Compound  Symmetry  Case  Method  Remark  Result
wurtzite CdS  P6_3mc  interstitial aluminum  HSE06  a further charge may be stable; a lower state may be missing; the guest may have taken a host atom's site; this method missed its lab check  highest stable charge 3 e
diamond-cubic Ge  Fd-3m  interstitial Si  DD-RSH-CAM  a charge may not be stable; a lower state may be missing; this method missed its lab check  highest stable charge 2 e; lowest stable charge 0.00 e